Calculations on Si: silicon with 2 N, 1 Si and 1 H added, in charge state +1, structure 88e163 with PBEsol yield an energy relative to the starting structure of -1.29 eV. With PBEsol, we obtain for HfO2: polar orthorhombic HfO2 with 2 La and 2 H added, and 2 Hf and 1 O removed, in charge state −2, structure ecee6f an energy relative to the starting structure of -0.26 eV.